1. ordered Mg0.5Zn0.5O(11-20) surface in P3m1, no. 156, t_film = 8.2 Å: BLYP (remark: doubtful: it includes the strain energy of another functional's geometry) surface energy 1.04 J/m²